First-principles data

gamma-TCP, electrons as charge carriers / HSE06 with spin–orbit coupling / Seebeck coefficient α for a doping density of 1e+18/cm³ at 600 K: -591 μV/K / Seebeck coefficient α for a doping density of 1e+19/cm³ at 600 K: -397 μV/K / Seebeck coefficient α for a doping density of 1e+20/cm³ at 600 K: -231 μV/K / Seebeck coefficient α for a doping density of 1e+21/cm³ at 600 K: -110 μV/K
Ga2TeS2 in I41md, electrons / HSE06 with spin–orbit coupling / Seebeck coefficient α for a doping density of 1e+18/cm³ at 600 K: -615 μV/K / Seebeck coefficient α for a doping density of 1e+19/cm³ at 600 K: -418 μV/K / Seebeck coefficient α for a doping density of 1e+20/cm³ at 600 K: -230 μV/K / Seebeck coefficient α for a doping density of 1e+21/cm³ at 600 K: -84 μV/K
indium monosulfide in P6_3/mmc, No. 194, valence-band holes / HSE06 with spin–orbit coupling / Seebeck coefficient α for a doping density of 1e+21/cm³ at 600 K: 53 μV/K
Bi2Sb2Te3Se3 in R3m, holes / HSE06 with spin–orbit coupling / Seebeck coefficient α for a doping density of 1e+18/cm³ at 600 K: 58 μV/K / Seebeck coefficient α for a doping density of 1e+19/cm³ at 600 K: 156 μV/K / Seebeck coefficient α for a doping density of 1e+21/cm³ at 600 K: 56 μV/K
Ge5As2Te8 in P-3m1, electrons / HSE06 with spin–orbit coupling / Seebeck coefficient α for a doping density of 1e+18/cm³ at 600 K: 118 μV/K / Seebeck coefficient α for a doping density of 1e+19/cm³ at 600 K: -75 μV/K
Bi2Te4O11 in P2_1/c, No. 14, valence-band holes / r2SCAN with spin–orbit coupling (remark: The holes are so heavy that they may hop rather than move in bands, which the calculation assumes) / Seebeck coefficient α for a doping density of 1e+18/cm³ at 600 K: 742 μV/K / Seebeck coefficient α for a doping density of 1e+19/cm³ at 600 K: 544 μV/K / Seebeck coefficient α for a doping density of 1e+20/cm³ at 600 K: 346 μV/K / Seebeck coefficient α for a doping density of 1e+21/cm³ at 600 K: 151 μV/K
ScLaBa3S6 in R-3c, No. 167, electrons as charge carriers / r2SCAN with spin–orbit coupling / Seebeck coefficient α for a doping density of 1e+21/cm³ at 600 K: -110 μV/K
hafnium diphosphide in Pnma, No. 62, valence-band holes / r2SCAN with spin–orbit coupling (remark: The undoped crystal's own electrons and holes change the coefficient by 10 μV/K or more up to 10²¹ per cm³ at 300 K, up to 10²¹ at 600 K and up to 10²¹ at 900 K, and the second set's often at heavier doping and lower temperature too. Those values, of which some even have their sign reversed, hang on the overlap, and on giving electrons and holes the same relaxation time. r2SCAN can close a real gap. HSE06 gives these bands no gap) / Seebeck coefficient α for a doping density of 1e+19/cm³ at 600 K: -2 μV/K / Seebeck coefficient α for a doping density of 1e+21/cm³ at 600 K: 3 μV/K
copper palladium nitride in Pm-3m, No. 221, electrons as charge carriers / HSE06 with spin–orbit coupling / Seebeck coefficient α for a doping density of 1e+18/cm³ at 600 K: 4 μV/K / Seebeck coefficient α for a doping density of 1e+19/cm³ at 600 K: -1 μV/K / Seebeck coefficient α for a doping density of 1e+20/cm³ at 600 K: -46 μV/K / Seebeck coefficient α for a doping density of 1e+21/cm³ at 600 K: -56 μV/K
Mg4CdS5 in P3m1, holes / r2SCAN with spin–orbit coupling / Seebeck coefficient α for a doping density of 1e+18/cm³ at 600 K: 585 μV/K / Seebeck coefficient α for a doping density of 1e+19/cm³ at 600 K: 387 μV/K / Seebeck coefficient α for a doping density of 1e+20/cm³ at 600 K: 194 μV/K / Seebeck coefficient α for a doping density of 1e+21/cm³ at 600 K: 56 μV/K
zinc(II) sulfide in P3m1, No. 156, valence-band holes / HSE06 with spin–orbit coupling / Seebeck coefficient α for a doping density of 1e+18/cm³ at 600 K: 658 μV/K / Seebeck coefficient α for a doping density of 1e+19/cm³ at 600 K: 460 μV/K / Seebeck coefficient α for a doping density of 1e+20/cm³ at 600 K: 269 μV/K / Seebeck coefficient α for a doping density of 1e+21/cm³ at 600 K: 110 μV/K
12R-AlNaCs2F6, valence-band holes / HSE06 with spin–orbit coupling (remark: The holes are so heavy that they may hop rather than move in bands, which the calculation assumes) / Seebeck coefficient α for a doping density of 1e+18/cm³ at 600 K: 875 μV/K / Seebeck coefficient α for a doping density of 1e+19/cm³ at 600 K: 676 μV/K / Seebeck coefficient α for a doping density of 1e+20/cm³ at 600 K: 478 μV/K / Seebeck coefficient α for a doping density of 1e+21/cm³ at 600 K: 283 μV/K
Tl2Ba in P6_3/mmc, No. 194, valence-band holes / HSE06 with spin–orbit coupling / Seebeck coefficient α for a doping density of 1e+20/cm³ at 600 K: -9 μV/K
TiAgLaO4 in P4/nmm, No. 129, valence-band holes / HSE06 with spin–orbit coupling / Seebeck coefficient α for a doping density of 1e+18/cm³ at 600 K: 785 μV/K / Seebeck coefficient α for a doping density of 1e+19/cm³ at 600 K: 587 μV/K / Seebeck coefficient α for a doping density of 1e+20/cm³ at 600 K: 390 μV/K / Seebeck coefficient α for a doping density of 1e+21/cm³ at 600 K: 202 μV/K
X2 phase yttrium monosilicate, electrons as charge carriers / r2SCAN with spin–orbit coupling / Seebeck coefficient α for a doping density of 1e+21/cm³ at 600 K: -49 μV/K
hexagonal-diamond germanium in P6_3/mmc, No. 194, valence-band holes / HSE06 with spin–orbit coupling / Seebeck coefficient α for a doping density of 1e+18/cm³ at 600 K: 142 μV/K / Seebeck coefficient α for a doping density of 1e+19/cm³ at 600 K: 248 μV/K / Seebeck coefficient α for a doping density of 1e+20/cm³ at 600 K: 121 μV/K